LiBeP (space group #160) / ensemble Monte Carlo (on r2SCAN's valleys corrected by HSE06) / v_drift (electrons, F = 100 kV/cm): 1.24 10⁷ cm/s
KSi3As3 (space group #36), bands: hse06, direction: fastest, kelvin: 300, field: 100, length: 50 / ensemble Monte Carlo (on r2SCAN's valleys corrected by HSE06) / v_drift (electrons, F = 100 kV/cm): 0.54 10⁷ cm/s / average carrier energy for electrons under a 100 kV/cm applied field: 0.075 eV / transient electron drift velocity averaged over the initial 50 nm at 100 kV/cm: 0.53 10⁷ cm/s / electron drift mobility in the field direction from Monte Carlo simulation: 76 cm² V⁻¹ s⁻¹
InAsSe (space group Pnma) / ensemble Monte Carlo (on r2SCAN's valleys corrected by HSE06) / v_drift (electrons, F = 100 kV/cm): 0.71 10⁷ cm/s
LaAgOS (space group #129), bands: hse06, direction: fastest, kelvin: 300, field: 100, length: 50, alpha: 0.76 / ensemble Monte Carlo (on r2SCAN's valleys corrected by HSE06, with an input set by hand) (remark: with an input chosen by hand) / v_drift (electrons, F = 100 kV/cm): 1.26 10⁷ cm/s / average carrier energy for electrons under a 100 kV/cm applied field: 0.083 eV / transient electron drift velocity averaged over the initial 50 nm at 100 kV/cm: 1.18 10⁷ cm/s / electron drift mobility in the field direction from Monte Carlo simulation: 170 cm² V⁻¹ s⁻¹
InAlP2 (space group #122) / ensemble Monte Carlo (on r2SCAN's valleys corrected by HSE06) / v_drift (electrons, F = 100 kV/cm): 1.14 10⁷ cm/s
CaIn2P2 (space group #194) / ensemble Monte Carlo (on r2SCAN's valleys corrected by HSE06) / v_drift (electrons, F = 100 kV/cm): 0.90 10⁷ cm/s